Simulation summary

* lutetium cobalt manganese silicide LuCoMnSi<sub>2</sub> (I-4m2, No. 119), (1 0 0) surface, 7.7 Å thick: r2SCAN+rVV10 net spin moment 0.75 μ_B/atom
* Fe2CoNi (P4/mmm), (110) surface, 6.1 Å film: DFT-PBE net spin moment 2.11 μ_B/atom